Computed values

2H-stannic sulfide, substitutional Sb impurity at the Sn site, -1.6% biaxial strain in the (0001) plane, 1/18 doping by PBE+D3(BJ) => energy of substitution 1.11 eV
TaNbN$_2$ (space group Pmm2, no. 25), substitutional C impurity at the N site (next to 2 Nb and 4 Ta), substitution level 1/16 by GGA-PBE (remark: doubtful: it includes the strain energy of another functional's geometry) => energy of substitution 1.58 eV
SnSiO$_4$ (space group P$\bar{4}$2$_1$m, no. 113), substitutional Ga impurity at the Sn site, substitution level 1/4 by PET-OMat-S (machine-learned potential) => energy of substitution 0.65 eV
CrFeB$_4$ (space group P$\bar{6}$m2, no. 187), substitutional Mn impurity at the Fe site, substitution level 1/4 by RPBE (remark: doubtful: it includes the strain energy of another functional's geometry) => energy of substitution -0.33 eV
VIr$_3$ (space group I4/mmm, no. 139), substitutional Cu impurity at the Ir site (site 2 of 2), substitution level 1/24 by r2SCAN meta-GGA (remark: doubtful) => energy of substitution 0.64 eV
Cd$_2$Zn$_2$SeTe$_3$ (space group R3m, no. 160), substitutional P impurity at the Se site, substitution level 1/4 by GGA-PBE => energy of substitution 1.74 eV
manganous oxide (space group R$\bar{3}$m, no. 166), substitutional Cl impurity at the O site, substitution level 1/14 by vdW-DF (remark: doubtful: it includes the strain energy of another functional's geometry) => energy of substitution 3.59 eV
ε-Ag$_3$Sn, substitutional Cd impurity at the Ag site (site 2 of 2), substitution level 1/24 by PET-OMat-S (machine-learned potential) => energy of substitution 0.07 eV
β-BiI (space group C2/m), S substituting for I (site 1 of 2), 1 in 12 by PET-OMat-S (machine-learned potential) (remark: doubtful: it includes the strain energy of another functional's geometry) => energy of substitution 0.57 eV
PtNiCu$_6$ (space group P4/mmm, no. 123), substitutional Au impurity at the Pt site, substitution level 1/4 by PET-OMat-S (machine-learned potential) => energy of substitution 0.31 eV
Al2NP (space group C222), O substituting for P, under +0.8% of biaxial strain in the (110) plane (on the ordered crystal's own axes), 1 in 8 by SevenNet-0 (machine-learned potential) => energy of substitution -3.14 eV
NbNiSi (space group F$\bar{4}$3m, no. 216), substitutional Ta impurity at the Nb site, substitution level 1/8 by GGA-PBEsol => energy of substitution 0.11 eV
molybdenum tetraboride (space group Immm, no. 71), substitutional Zn impurity at the B site, substitution level 1/20 by GGA-PBEsol => energy of substitution 2.12 eV
TaWMoP3 (space group P3m1), C substituting for P (next to 3 Ta and 3 W), 1 in 12 by GGA-PBE => energy of substitution 1.73 eV
SnSi2Ge3 (space group P3m1), Al substituting for Si (site 2 of 2), 1 in 8 by DFT-LDA => energy of substitution 0.00 eV
K$_2$NaCl$_3$ (space group P$\bar{3}$m1, no. 164), substitutional Hg impurity at the Na site, substitution level 1/4 by PET-OMat-S (machine-learned potential) => energy of substitution 3.38 eV